Relaxed structures from a DFT study of interstitial Au at the Lomer edge dislocation in Si (Fd-3m)

They can include metastable forms and reference structures, such as a clean host or a free molecule. Learned potentials proposed many of the starting structures, and made any amorphous part.

The defect in the dipole's cell (AuSi560, charge -1), relaxed in r2SCAN:
561
Lattice="19.118 -19.3038 -1.9265 19.1181 19.3038 1.9234 0 0 15.3992" pbc="T T T"
Si 19.205 -17.239 0.001
Si 21.218 -15.858 0
Si 17.4 -15.825 0.005
Si 15.892 -11.677 -0.002
Si 19.631 -11.731 -0.002
Si 23.47 -11.728 -0.002
Si 12.126 -11.551 -0.001
Si 25.449 -10.367 -0.002
Si 10.193 -10.287 -0.001
Si 14.049 -10.288 -0.001
Si 17.781 -10.315 -0.002
Si 21.553 -10.337 -0.002
Si 8.274 -6.468 -0.001
Si 12.115 -6.468 -0.001
Si 15.825 -6.304 -0.001
Si 19.53 -6.187 -0.002
Si 23.402 -6.153 -0.005
Si 27.345 -6.052 0.003
Si 10.194 -5.234 -0.001
Si 6.492 -5.018 -0.001
Si 13.897 -5.018 -0.001
Si 17.576 -4.809 -0.003
Si 21.392 -4.797 -0.004
Si 25.294 -4.723 -0.013
Si 33.329 -4.745 -0.002
Si 9.002 -1.241 -0.001
Si 11.382 -1.241 0
Si 5.414 -0.759 0
Si 14.967 -0.759 -0.001
Si 1.548 -0.701 0
Si 18.83 -0.699 0
Si 35.929 -0.656 -0.007
Si 22.69 -0.649 0.002
Si 32.026 -0.496 0.021
Si 26.506 -0.427 0.046
Si 31.321 -6.114 0.052
Si 29.366 -4.713 0.079
Si 18.848 -18.586 1.923
Si 17.585 -14.473 1.928
Si 21.396 -14.489 1.924
Si 19.535 -13.096 1.925
Si 23.396 -13.13 1.924
Si 15.822 -12.99 1.923
Si 10.194 -9.006 1.924
Si 14.05 -9.004 1.923
Si 17.783 -8.979 1.923
Si 21.555 -8.945 1.922
Si 25.449 -8.938 1.927
Si 29.315 -8.942 1.931
Si 8.262 -7.742 1.924
Si 12.126 -7.742 1.924
Si 15.894 -7.617 1.923
Si 19.627 -7.556 1.922
Si 23.474 -7.559 1.92
Si 27.374 -7.494 1.925
Si 10.193 -3.989 1.924
Si 6.582 -3.717 1.924
Si 13.803 -3.717 1.924
Si 17.385 -3.453 1.923
Si 21.21 -3.427 1.922
Si 25.156 -3.332 1.916
Si 33.475 -3.343 1.917
Si 29.313 -3.106 1.886
Si 8.504 -2.474 1.924
Si 11.881 -2.475 1.924
Si 4.986 -2.093 1.925
Si 15.398 -2.093 1.923
Si 19.192 -2.045 1.923
Si 23.047 -2.008 1.92
Si 35.573 -2.01 1.917
Si 27.03 -1.866 1.892
Si 31.584 -1.89 1.909
Si 7.938 1.9 1.925
Si 12.443 1.899 1.925
Si 3.939 2.028 1.925
Si 16.441 2.028 1.925
Si 20.295 2.065 1.926
Si 34.539 2.119 1.931
Si 27.616 2.498 1.921
Si 30.989 2.48 1.914
Si 10.191 3.114 1.925
Si 6.043 3.347 1.925
Si 14.337 3.347 1.925
Si 18.281 3.443 1.925
Si 22.078 3.505 1.941
Si 25.688 3.736 1.927
Si 32.918 3.721 1.919
Si 29.309 4.006 1.925
Si 8.257 7.484 1.925
Si 12.131 7.482 1.926
Si 16.038 7.568 1.925
Si 19.87 7.577 1.925
Si 23.608 7.633 1.924
Si 27.378 7.754 1.923
Si 10.195 8.923 1.926
Si 14.063 8.927 1.927
Si 17.949 8.967 1.924
Si 21.719 8.994 1.924
Si 25.454 9.017 1.924
Si 23.682 13 1.923
Si 16.113 13.148 1.925
Si 19.979 13.116 1.924
Si 18.119 14.505 1.92
Si 21.931 14.495 1.923
Si 24.047 2.156 1.959
Si 19.198 -17.243 3.848
Si 21.214 -15.861 3.847
Si 17.389 -15.835 3.848
Si 15.891 -11.677 3.849
Si 19.632 -11.728 3.848
Si 23.468 -11.729 3.85
Si 12.127 -11.548 3.849
Si 10.195 -10.285 3.849
Si 14.05 -10.286 3.849
Si 17.781 -10.315 3.848
Si 21.554 -10.335 3.847
Si 8.272 -6.467 3.849
Si 12.114 -6.467 3.849
Si 15.826 -6.304 3.849
Si 19.531 -6.188 3.848
Si 23.399 -6.157 3.846
Si 27.354 -6.029 3.84
Si 31.277 -6.042 3.839
Si 10.193 -5.234 3.849
Si 6.489 -5.018 3.849
Si 13.897 -5.019 3.849
Si 17.577 -4.81 3.848
Si 21.394 -4.799 3.847
Si 25.291 -4.729 3.843
Si 33.335 -4.737 3.844
Si 29.314 -4.56 3.83
Si 9.001 -1.24 3.849
Si 11.383 -1.241 3.849
Si 5.409 -0.76 3.85
Si 14.974 -0.761 3.848
Si 1.538 -0.704 3.849
Si 18.845 -0.702 3.848
Si 22.717 -0.659 3.847
Si 35.903 -0.661 3.845
Si 26.656 -0.536 3.839
Si 31.958 -0.542 3.841
Si 7.544 0.548 3.849
Si 12.839 0.548 3.849
Si 3.602 0.673 3.849
Si 16.78 0.674 3.848
Si 20.654 0.718 3.847
Si 24.517 0.784 3.849
Si 34.096 0.773 3.845
Si 30.497 1.248 3.843
Si 28.113 1.255 3.842
Si 6.169 4.744 3.85
Si 33.012 5.024 3.845
Si 27.389 6.482 3.85
Si 31.233 6.479 3.849
Si 21.722 10.329 3.849
Si 25.456 10.302 3.848
Si 17.952 10.358 3.849
Si 16.036 11.739 3.849
Si 19.879 11.749 3.848
Si 23.612 11.689 3.848
Si 18.292 15.874 3.846
Si 22.118 15.851 3.848
Si 20.309 17.258 3.847
Si 25.446 -10.368 3.851
Si 10.191 4.574 3.85
Si 14.214 4.743 3.851
Si 18.107 4.813 3.851
Si 21.905 4.847 3.862
Si 25.604 5.037 3.85
Si 29.311 5.248 3.851
Si 8.23 6.037 3.85
Si 12.154 6.036 3.851
Si 16.108 6.168 3.851
Si 19.958 6.218 3.855
Si 23.674 6.322 3.85
Si 14.082 10.332 3.872
Si 12.166 11.753 3.881
Si 18.847 -18.586 5.773
Si 17.584 -14.473 5.768
Si 21.394 -14.491 5.771
Si 19.534 -13.096 5.77
Si 23.393 -13.134 5.771
Si 15.822 -12.991 5.774
Si 10.194 -9.005 5.774
Si 14.05 -9.003 5.774
Si 17.782 -8.979 5.773
Si 21.554 -8.946 5.773
Si 25.451 -8.927 5.772
Si 29.312 -8.923 5.772
Si 8.261 -7.741 5.774
Si 12.126 -7.741 5.774
Si 15.894 -7.617 5.774
Si 19.627 -7.556 5.773
Si 23.472 -7.559 5.773
Si 27.378 -7.473 5.772
Si 10.192 -3.989 5.774
Si 6.581 -3.716 5.774
Si 13.804 -3.717 5.774
Si 17.388 -3.453 5.773
Si 21.215 -3.428 5.773
Si 25.165 -3.334 5.772
Si 33.459 -3.341 5.772
Si 29.315 -3.111 5.772
Si 8.504 -2.474 5.774
Si 11.881 -2.475 5.774
Si 4.984 -2.094 5.774
Si 15.4 -2.094 5.773
Si 19.197 -2.046 5.773
Si 23.056 -2.012 5.773
Si 35.566 -2.014 5.772
Si 27.055 -1.881 5.772
Si 31.566 -1.889 5.772
Si 7.937 1.898 5.774
Si 12.446 1.897 5.773
Si 3.936 2.025 5.774
Si 16.447 2.026 5.773
Si 20.305 2.059 5.772
Si 24.094 2.113 5.773
Si 34.52 2.104 5.771
Si 27.618 2.483 5.772
Si 30.997 2.478 5.772
Si 10.191 3.111 5.773
Si 6.04 3.345 5.773
Si 14.341 3.344 5.774
Si 18.291 3.438 5.772
Si 22.106 3.476 5.773
Si 25.697 3.731 5.772
Si 32.919 3.724 5.772
Si 29.31 3.996 5.772
Si 8.254 7.481 5.779
Si 12.129 7.481 5.778
Si 16.044 7.559 5.784
Si 19.865 7.586 5.774
Si 23.61 7.636 5.773
Si 27.379 7.758 5.773
Si 10.189 8.922 5.779
Si 14.071 8.914 5.789
Si 17.945 8.971 5.775
Si 21.719 8.995 5.773
Si 25.455 9.02 5.773
Si 23.679 13.001 5.773
Si 16.108 13.141 5.774
Si 19.973 13.116 5.773
Si 18.109 14.504 5.772
Si 21.926 14.494 5.773
Si 19.204 -17.24 7.695
Si 21.217 -15.859 7.696
Si 17.399 -15.825 7.691
Si 15.891 -11.678 7.699
Si 19.63 -11.732 7.697
Si 23.467 -11.73 7.694
Si 12.125 -11.552 7.698
Si 25.446 -10.369 7.693
Si 10.193 -10.287 7.698
Si 14.049 -10.289 7.698
Si 17.781 -10.315 7.698
Si 21.553 -10.338 7.697
Si 8.272 -6.467 7.699
Si 12.114 -6.467 7.699
Si 15.826 -6.304 7.698
Si 19.531 -6.188 7.698
Si 23.399 -6.157 7.699
Si 27.353 -6.029 7.704
Si 31.277 -6.042 7.705
Si 10.193 -5.234 7.699
Si 6.489 -5.018 7.699
Si 13.897 -5.018 7.698
Si 17.578 -4.81 7.698
Si 21.394 -4.799 7.698
Si 25.291 -4.729 7.701
Si 33.334 -4.737 7.7
Si 29.314 -4.56 7.714
Si 9.001 -1.24 7.698
Si 11.383 -1.241 7.699
Si 5.409 -0.761 7.699
Si 14.974 -0.76 7.698
Si 1.538 -0.704 7.699
Si 18.845 -0.702 7.698
Si 22.717 -0.658 7.698
Si 35.903 -0.661 7.698
Si 26.657 -0.536 7.706
Si 31.958 -0.542 7.703
Si 7.543 0.548 7.699
Si 12.839 0.548 7.698
Si 3.601 0.673 7.699
Si 16.781 0.673 7.698
Si 20.654 0.718 7.698
Si 24.517 0.783 7.697
Si 34.096 0.773 7.698
Si 30.497 1.248 7.701
Si 28.113 1.255 7.702
Si 10.191 4.571 7.698
Si 6.166 4.741 7.698
Si 14.216 4.739 7.698
Si 18.114 4.803 7.697
Si 21.906 4.847 7.684
Si 25.605 5.036 7.695
Si 33.012 5.024 7.699
Si 29.311 5.248 7.693
Si 8.226 6.031 7.698
Si 12.153 6.031 7.698
Si 16.119 6.152 7.698
Si 19.96 6.216 7.692
Si 23.675 6.321 7.695
Si 27.39 6.482 7.695
Si 31.233 6.479 7.695
Si 21.72 10.33 7.698
Si 25.454 10.302 7.698
Si 14.057 10.369 7.699
Si 17.95 10.357 7.7
Si 16.033 11.74 7.7
Si 19.875 11.75 7.698
Si 23.611 11.689 7.698
Si 12.13 11.828 7.699
Si 18.288 15.873 7.698
Si 22.115 15.85 7.698
Si 20.305 17.257 7.698
Si 18.859 -18.582 9.619
Si 17.583 -14.476 9.622
Si 21.395 -14.49 9.622
Si 19.533 -13.098 9.622
Si 23.395 -13.131 9.621
Si 15.822 -12.991 9.624
Si 10.194 -9.007 9.623
Si 14.05 -9.005 9.623
Si 17.783 -8.979 9.623
Si 21.555 -8.946 9.623
Si 25.449 -8.938 9.617
Si 29.314 -8.942 9.613
Si 8.262 -7.743 9.623
Si 12.125 -7.743 9.623
Si 15.893 -7.618 9.623
Si 19.627 -7.556 9.623
Si 23.474 -7.56 9.624
Si 27.374 -7.495 9.619
Si 10.192 -3.989 9.624
Si 6.582 -3.717 9.624
Si 13.803 -3.717 9.623
Si 17.386 -3.453 9.623
Si 21.21 -3.427 9.623
Si 25.156 -3.331 9.628
Si 33.475 -3.344 9.628
Si 8.504 -2.474 9.623
Si 11.881 -2.475 9.624
Si 4.986 -2.093 9.624
Si 15.398 -2.093 9.623
Si 19.192 -2.045 9.624
Si 23.047 -2.008 9.625
Si 35.573 -2.01 9.627
Si 31.584 -1.89 9.635
Si 7.938 1.899 9.623
Si 12.444 1.898 9.623
Si 3.938 2.026 9.623
Si 16.442 2.027 9.622
Si 20.297 2.063 9.622
Si 34.538 2.119 9.611
Si 24.048 2.156 9.587
Si 27.616 2.497 9.623
Si 30.989 2.48 9.63
Si 10.19 3.112 9.623
Si 6.042 3.345 9.623
Si 14.338 3.344 9.623
Si 18.285 3.439 9.624
Si 22.079 3.504 9.605
Si 25.689 3.736 9.618
Si 32.918 3.721 9.625
Si 29.309 4.006 9.619
Si 8.254 7.481 9.619
Si 12.13 7.48 9.62
Si 16.045 7.558 9.613
Si 19.872 7.576 9.621
Si 23.609 7.633 9.621
Si 27.379 7.754 9.621
Si 10.189 8.921 9.618
Si 14.071 8.913 9.608
Si 17.95 8.964 9.622
Si 21.72 8.993 9.621
Si 25.455 9.017 9.622
Si 23.678 13.001 9.623
Si 16.108 13.141 9.625
Si 19.973 13.116 9.624
Si 18.109 14.504 9.625
Si 21.926 14.494 9.623
Si 29.313 -3.106 9.658
Si 27.03 -1.867 9.652
Si 19.202 -17.242 11.548
Si 21.217 -15.86 11.547
Si 17.395 -15.83 11.548
Si 15.892 -11.677 11.548
Si 19.631 -11.731 11.547
Si 23.47 -11.729 11.546
Si 12.126 -11.551 11.548
Si 25.449 -10.367 11.546
Si 10.193 -10.287 11.548
Si 14.049 -10.288 11.548
Si 17.782 -10.315 11.548
Si 21.553 -10.338 11.547
Si 8.273 -6.468 11.548
Si 12.115 -6.468 11.548
Si 15.825 -6.305 11.548
Si 19.53 -6.187 11.547
Si 23.402 -6.153 11.55
Si 27.344 -6.052 11.541
Si 31.321 -6.115 11.492
Si 10.194 -5.235 11.548
Si 6.492 -5.018 11.548
Si 13.897 -5.019 11.548
Si 17.575 -4.809 11.548
Si 21.392 -4.797 11.549
Si 29.366 -4.713 11.465
Si 33.329 -4.746 11.546
Si 9.002 -1.241 11.548
Si 11.382 -1.242 11.549
Si 5.414 -0.759 11.549
Si 14.967 -0.76 11.547
Si 1.548 -0.701 11.548
Si 18.831 -0.699 11.547
Si 35.929 -0.656 11.55
Si 22.691 -0.65 11.545
Si 32.025 -0.495 11.523
Si 26.507 -0.427 11.5
Si 7.546 0.549 11.549
Si 12.836 0.549 11.548
Si 3.607 0.674 11.549
Si 16.772 0.675 11.547
Si 20.638 0.721 11.548
Si 34.133 0.793 11.532
Si 24.438 0.852 11.502
Si 28.092 1.253 11.546
Si 10.191 4.574 11.547
Si 6.168 4.744 11.548
Si 14.214 4.742 11.547
Si 18.106 4.812 11.547
Si 21.91 4.84 11.545
Si 25.6 5.034 11.546
Si 33.011 5.024 11.549
Si 29.309 5.248 11.547
Si 8.229 6.037 11.547
Si 12.154 6.035 11.547
Si 16.108 6.168 11.546
Si 19.962 6.213 11.547
Si 23.673 6.322 11.547
Si 27.387 6.48 11.547
Si 31.232 6.478 11.547
Si 14.083 10.331 11.525
Si 21.722 10.328 11.547
Si 25.455 10.3 11.547
Si 17.954 10.355 11.547
Si 16.037 11.737 11.548
Si 19.879 11.748 11.548
Si 23.613 11.687 11.547
Si 12.166 11.752 11.516
Si 22.118 15.85 11.548
Si 20.309 17.257 11.548
Si 25.293 -4.723 11.557
Si 30.487 1.234 11.55
Si 18.292 15.874 11.551
Si 18.859 -18.582 13.477
Si 17.583 -14.476 13.473
Si 21.396 -14.49 13.472
Si 19.534 -13.098 13.473
Si 23.396 -13.131 13.472
Si 15.822 -12.991 13.472
Si 10.194 -9.007 13.473
Si 14.05 -9.004 13.473
Si 17.783 -8.978 13.473
Si 21.555 -8.946 13.472
Si 25.451 -8.933 13.472
Si 29.322 -8.937 13.472
Si 8.261 -7.742 13.474
Si 12.125 -7.742 13.473
Si 15.893 -7.617 13.473
Si 19.627 -7.555 13.472
Si 23.474 -7.56 13.472
Si 27.381 -7.493 13.472
Si 10.194 -3.99 13.473
Si 30.324 -3.928 13.471
Si 6.589 -3.718 13.474
Si 13.8 -3.718 13.473
Si 17.374 -3.453 13.472
Si 21.185 -3.422 13.472
Si 25.099 -3.314 13.472
Si 33.515 -3.343 13.472
Si 8.508 -2.474 13.473
Si 11.88 -2.474 13.474
Si 4.997 -2.092 13.474
Si 15.391 -2.092 13.473
Si 19.175 -2.042 13.473
Si 23.016 -2.007 13.473
Si 35.623 -2.013 13.472
Au 29.144 -1.849 13.473
Si 31.743 -1.806 13.472
Si 26.744 -1.637 13.472
Si 7.939 1.9 13.473
Si 12.443 1.899 13.473
Si 3.939 2.028 13.474
Si 16.441 2.028 13.473
Si 20.294 2.066 13.473
Si 24.064 2.137 13.473
Si 34.532 2.114 13.471
Si 27.614 2.494 13.472
Si 30.984 2.475 13.472
Si 10.19 3.114 13.473
Si 6.043 3.347 13.473
Si 14.337 3.346 13.473
Si 18.281 3.445 13.473
Si 22.09 3.49 13.473
Si 25.688 3.734 13.472
Si 32.913 3.717 13.472
Si 29.307 4.003 13.472
Si 8.257 7.484 13.473
Si 12.131 7.482 13.472
Si 16.038 7.568 13.473
Si 19.87 7.577 13.473
Si 23.608 7.633 13.472
Si 27.377 7.754 13.472
Si 10.195 8.923 13.471
Si 14.063 8.927 13.471
Si 17.948 8.967 13.474
Si 21.719 8.994 13.472
Si 25.454 9.017 13.472
Si 23.682 12.999 13.472
Si 16.113 13.147 13.472
Si 19.979 13.115 13.472
Si 18.118 14.504 13.477
Si 21.931 14.494 13.473
Si 7.547 0.55 15.399
Si 12.835 0.55 15.399
Si 3.607 0.675 15.4
Si 16.772 0.676 15.399
Si 20.636 0.722 15.398
Si 34.134 0.793 15.41
Si 24.438 0.852 15.444
Si 30.487 1.233 15.394
Si 28.092 1.253 15.397
Si 10.192 4.574 15.399
Si 6.169 4.745 15.398
Si 14.214 4.743 15.399
Si 18.106 4.813 15.399
Si 21.91 4.841 15.401
Si 25.6 5.034 15.398
Si 33.012 5.024 15.395
Si 29.309 5.248 15.397
Si 8.23 6.038 15.398
Si 12.154 6.037 15.399
Si 16.108 6.168 15.399
Si 19.962 6.213 15.399
Si 23.673 6.322 15.398
Si 27.387 6.48 15.398
Si 31.232 6.478 15.397
Si 21.721 10.329 15.398
Si 25.455 10.3 15.398
Si 14.062 10.359 15.398
Si 17.95 10.358 15.399
Si 16.035 11.743 15.398
Si 19.877 11.749 15.398
Si 23.612 11.688 15.397
Si 12.142 11.805 15.398
Si 22.135 15.85 15.398
Si 18.332 15.877 15.398
Si 20.332 17.257 15.397
